Task: estimate the r2SCAN with spin-orbit coupling result for delafossite AgCoO2 in No. 166.
Answer: inversion energy by r2SCAN (negative if inverted) 2.99 eV

Q: What does at 0 K, r2SCAN give for Na3LuSb2F12 in No. 143?
A: The largest clamped Pockels coefficient r is 6.80 pm/V, the clamped n³r in the best direction is 28.1 pm/V and the largest clamped n³r over the permittivity along the field is 1.79 pm/V.